First-principles data

Calculations on a-Hf₀.₅Zr₀.₅O₂/a-SiO₂ interface with a nearby oxygen vacancy (0.3 Å into the amorphous Hf0.5Zr0.5O2 from interface 1, total charge +1, reaction: H in the O vacancy → the vacancy + H on a nearby anion) with HISS (remark: one path at one site in one model; an end point may not be fully relaxed; not checked against measurements) yield a forward activation energy of 2.32 eV.